crystal; symmetry; system; functional; remark; result
amorphous InGaZnO4 with 6.9 OH per nm²; -; "surface O atom (bonded to Ga, and to Si of the adsorbate; 0.4 Å above the adsorbate-free surface's top heavy atom) beside the adsorbed product of the step O-SiHCl2* + H2O → O-SiHCl(OH)* + HCl (earlier: SiHCl3 binds at O-H and loses Cl as HCl), coverage 0.86 per nm²"; HSE06 ΔSCF on r2SCAN+rVV10 geometries; "its lab check passed, but had no case like this; one small patch, and a learned potential made the glass; the surface is metastable, as it has a lower form; the product may have lower forms"; "EB(O 1s) (adsorbate-free surface E_vac = 0, calibrated to one experimental line) 536.13 eV; O 1s relative binding energy (substrate line set to zero) 1.60 eV"
P on Si's site near the interface of SiO2 on Si0.75Ge0.25(001) strained to Si; -; z = 1.1 Å into a-SiO2 (z = 0 at interface 1), bonding neighbors: 4 O; HSE06 hybrid DFT; one site in one model; "total spin magnetization in charge state 0 1 Bohr magnetons; shortest bond length of the P atom, to O, charge state 0 1.609 Å; Q(P) from IAO analysis, charge state 0 1.33 e; maximum Hirshfeld spin moment on a single atom (Ge), charge state 0 0.42 Bohr magnetons"
a-In–Ga–Zn–O with cation ratio In:Ga:Zn = 2:1:3; -; "H atom (neighbours In at 1.80 Å (which has 4 O), In at 2.27 Å (5 O); nearest O at 2.39 and 2.64 Å) at an O vacancy holding one H (charge -1; as H on metal; the missing O was bonded to 3 In and 1 Zn; nearest metals In at 2.0 Å, Zn at 2.4 Å, In at 2.4 Å, In at 2.5 Å and Zn at 2.9 Å)"; LAK on r2SCAN geometries; "such values missed their lab check, which had only other elements; a learned potential made the glass; metals trap two of the electrons, and in HSE06 such forms are almost never as stable as charge +1; includes a lasting rearrangement of the glass"; "²H NMR quadrupolar coupling parameter C_Q 0.049 MHz; asymmetry parameter of the nuclear quadrupole interaction 0.23"
β-Si3N4(0001) with 6.0 NH2 and 6.0 NH per nm²; -; "reaction N-SiI3* + NH3 → N-SiI2(NH2)* + HI (co-reactant's ligand exchange; following N-H* + SiI4 → N-SiI3* + HI; the grafted Si is bonded to one NH of the surface), 1.50 nm² cell"; transition-state theory on r2SCAN+rVV10; this method missed its lab check on barriers; "base-10 logarithm of the forward reaction rate (s⁻¹ per vacant site) for the gaseous reactant at 1 Torr and 100 °C -0.9; base-10 logarithm of the forward reaction rate (s⁻¹ per vacant site) for the gaseous reactant at 1 Torr and 200 °C -0.4; base-10 logarithm of the forward reaction rate (s⁻¹ per vacant site) for the gaseous reactant at 1 Torr and 300 °C -0.1; base-10 logarithm of the forward reaction rate (s⁻¹ per vacant site) for the gaseous reactant at 1 Torr and 400 °C 0.1; decadic logarithm of the unimolecular rate constant (s⁻¹) for reaction of the adsorbed complex at 100 °C 5.3; decadic logarithm of the unimolecular rate constant (s⁻¹) for reaction of the adsorbed complex at 200 °C 6.9"
a-In–Ga–Zn–O with cation ratio In:Ga:Zn = 2:3:1; -; "O atom (bonded to 1 In, 1 Ga and 1 Zn; to 1 In and 2 Ga without the defect; 1.98 Å from the defect) at an O vacancy (charge +2; the missing O was bonded to 1 In, 2 Ga and 1 Zn; nearest metals Zn at 2.2 Å, Ga at 2.3 Å, Ga at 2.3 Å, In at 2.5 Å and Ga at 3.3 Å)"; HSE06 on r2SCAN geometries; "such values missed their lab check; a learned potential made the glass; includes a lasting rearrangement of the glass"; ¹⁷O quadrupolar coupling constant C_Q 5.20 MHz
interstitial H in amorphous Sn-Zn oxide (Sn:Zn = 1:1); -; mean over samples; r2SCAN meta-GGA; "a learned potential made the glass; not checked against measurements; the RPA puts such levels lower in energy; some of its traps are shallow in r2SCAN, and may ionise in a larger cell"; EC − ε(+1/-1) with each charge state at its lowest-energy site -0.77 eV
the gas-phase abstraction Ru(CH2CHCHCH2)(PhEt) + O → Ru(cyclo[C(CH2CH2)CHCHCHCHCH])(CH2CHCHCH2) + OH; -; PhEt: ethylbenzene; transition-state theory with Eckart tunneling on PBE0-D3(BJ)//ωB97X-D3(BJ) (ωB97X-V for some structures); "not checked against measurements; in ωB97M-V at 300 °C it's limited by collisions, so only an upper bound; overstated, as the saddle lies below the reactants; the pair may be trapped as a complex"; "log10 of the high-pressure-limit rate constant (cm³ molecule⁻¹ s⁻¹) at 100 °C -9.2; log10 of the high-pressure-limit rate constant (cm³ molecule⁻¹ s⁻¹) at 200 °C -9.2; log10 of the high-pressure-limit rate constant (cm³ molecule⁻¹ s⁻¹) at 300 °C -9.2; log10 of the high-pressure-limit rate constant (cm³ molecule⁻¹ s⁻¹) at 400 °C -9.1"
NiSi; Pnma, No. 62; defect complex of Ga_Si with off-centre O_Ni, MnP prototype, 96-site cell, pair distance d = 1.96 Å vs 2.36 Å between their ideal sites, no host neighbors in common, O 2-fold coordinated by Si; RPBE on rescaled r2SCAN geometries; "not checked against measurements; may include binding to the vacancy beside O"; Eb (positive if bound) -0.202 eV
Ge monovacancy in the vicinity of the Si0.5Ge0.5(001)/SiO2 interface with Si0.5Ge0.5 epitaxially strained to Si; -; depth in Si0.5Ge0.5 = 9.0 Å relative to interface 2, first-shell neighbours 2×Ge, 2×Si; HSE06 hybrid DFT; "one site in one model; one charge is only metastable; a nearby site is lower; a lower state of another sort isn't counted; the defect moves or rebonds away from this site; not converged with the cell's size; this method missed its lab check"; "(-2/-3) charge transition level above the VBM of Si0.5Ge0.5 1.06 eV; conduction band minimum of Si0.5Ge0.5 minus the (-2/-3) charge transition level -0.32 eV; (-2/-3) charge transition level above the VBM of amorphous SiO2 5.76 eV; trap level (-2/-3) below EC of a-SiO2 1.71 eV"
Mg in place of one Ti atom 1.1 Å below the Si/Ti-terminated Ti5Si3(0001) surface; -; -; BEEF-vdW on rescaled rev-vdW-DF2 geometries; the same calculation in rev-vdW-DF2 missed its lab check on pure metals; "substitutional formation energy E_form (Mg supplied by solid magnesium, Ti removed to solid titanium) 1.59 eV; segregation energy E_seg with respect to the same type of site at a depth of 3.8 Å (negative if this site is favoured) -0.06 eV"
diamond cubic Si; -; Ga_Si–Mn_i center, charge +1, spin 5/2, about C3v symmetry, nucleus: Ga with 4 Si at 2.33 to 2.49 Å and 1 Mn at 2.47 Å, part of the defect, 2.47 Å from the atom with the most spin; HSE06 hybrid DFT; the isotropic part lacks core polarization; "⁶⁹Ga principal hyperfine coupling constant (smallest in magnitude) -13.2 MHz; middle principal value of A(⁶⁹Ga) by magnitude -13.2 MHz; gallium-69 hyperfine parameter along the principal axis of strongest coupling -22.0 MHz"
bare Ge(111), with adatoms and rest atoms (2×2); -; etch step PF3(g) → F (on 1 Ge) + PF2 (on 1 Ge) (PF3 breaking its P-F bond), simulation box with 1.66 nm² in-plane area; transition-state theory on rev-vdW-DF2//r2SCAN+rVV10; "not checked against measurements; a lower path may exist"; "base-10 logarithm of the reaction rate in s⁻¹ per unoccupied site, starting from the gaseous reactant at 1 Torr and 25 °C -12.5; base-10 logarithm of the reaction rate in s⁻¹ per unoccupied site, starting from the gaseous reactant at 1 Torr and 250 °C -6.7; base-10 logarithm of the reaction rate in s⁻¹ per unoccupied site, starting from the gaseous reactant at 1 Torr and 600 °C -3.4; decadic logarithm of the barrier-crossing rate constant in s⁻¹ from the adsorbed state at 25 °C -6.3; decadic logarithm of the barrier-crossing rate constant in s⁻¹ from the adsorbed state at 250 °C 1.2; decadic logarithm of the barrier-crossing rate constant in s⁻¹ from the adsorbed state at 600 °C 5.2"